Formula & Symmetry & Case & Theory & Remark & Formation energy [eV/atom] & expt. \\
\hline
tetragonal GaZn4Ba5 & P4/mmm & - & DFT-LDA & doubtful: it includes the strain energy of another functional's geometry & -0.09 & - \\
monoclinic MoTa2S5Se & Cm & atomically thin sheet, 1 layer & MS1 & doubtful: it includes the strain energy of another functional's geometry & -0.90 & - \\
Nb3Ru4Ga & R-3m & - & LAK & - & -0.42 & - \\
tetragonal PdFeYSi2 & I-4m2 & - & HSE06 hybrid DFT & doubtful: it includes the strain energy of another functional's geometry & -0.63 & - \\
tetragonal PdMn2Hf3 & P4/mmm & - & MS-B86bl & doubtful: it includes the strain energy of another functional's geometry & -0.42 & - \\
Pb2Ta15O32 & R-3 & - & LAK & doubtful: it includes the strain energy of another functional's geometry & -2.92 & - \\
Rb4In4Po3Te & Cm & - & r2SCAN meta-GGA & - & -0.75 & - \\
orthorhombic CuYSrSeTe2 & Cmcm & - & vdW-DF3-opt2 & doubtful: it includes the strain energy of another functional's geometry & -1.35 & - \\
tetragonal Ag3ZnCu2Y6 & I4mm & - & r²SCAN+D3(BJ) & - & -0.30 & - \\
Zr2SSe2Te & Cm & sheet, 1 layer & rVV10 & - & -1.18 & - \\
monoclinic Mo2TiS5Se & Cm & - & rVV10 & - & -0.98 & - \\
Sc2Ga3AlN6 & C2/m & - & r²SCAN+SOC & - & -1.02 & - \\
monoclinic Bi3Sc2SbTe9 & Cm & - & rVV10 & - & -0.51 & - \\
orthorhombic In4Co2Sc5 & Pbam & - & HSE06 hybrid DFT & doubtful: it includes the strain energy of another functional's geometry & -0.43 & - \\
hexagonal ordered Ta2Ga0.5Al0.5C & P-6m2 & - & DFT (PBEsol) & - & -0.59 & - \\
monoclinic In2S3 (indium sulfide) & Cc & - & TPSS & - & -0.56 & In2S3 (I41/amd): formation enthalpy = -355.8 kJ/mol, or -0.7375 eV/atom (298 K) \\
monoclinic BiAg2O3 & Pc & - & DFT (PBEsol) & - & -0.57 & - \\
cubic Sn2NiLa6 & Fm-3m & - & DFT-LDA & doubtful: it includes the strain energy of another functional's geometry & -0.40 & - \\
trigonal Lu2CAt2 & P-3m1 & atomically thin sheet, 1 layer & r²SCAN+D3(BJ) & - & -1.09 & - \\
tetragonal AlCu2Ta & P4/mmm & - & DFT (PBEsol) & - & -0.12 & - \\
CuNb2O6 & P-1 & - & r2SCAN meta-GGA & not the ground state & -2.39 & - \\
rhombohedral As2SSe2 & R-3m & - & rev-vdW-DF2 & - & -0.17 & - \\
Al3Sc6InGa2N12 & P-1 & - & rev-vdW-DF2 & doubtful: the cell isn't fully relaxed & -1.39 & - \\
monoclinic CdPb3SeTe3 & Cm & - & SevenNet-l3i5 (machine-learned potential) & - & -0.42 & - \\
orthorhombic La7Sr & Immm & - & HSE06 hybrid DFT & doubtful: it includes the strain energy of another functional's geometry & 0.05 & - \\
monoclinic ordered BaMg2Te2.5S0.5 & C2 & - & DFT (PBEsol) & - & -1.18 & - \\
tetragonal Mo2TaTi & P4mm & - & r2SCAN meta-GGA & - & -0.08 & - \\
tetragonal WTl2Br6 & I4/m & - & PET-OMAD-S (machine-learned potential) & - & -0.70 & - \\
Sr2Mn2SnO8 & C2/m & - & r2SCAN meta-GGA & - & -2.40 & - \\
trigonal ZrAgKF6 & P312 & - & r2SCAN meta-GGA & doubtful: it includes the strain energy of another functional's geometry & -3.20 & - \\
rhombohedral ZrAg3KSeS3 & R3m & - & HSE06 hybrid DFT & - & -0.92 & - \\
MgZnSiGeO6 & Cm & - & RPA@r²SCAN & - & -2.27 & - \\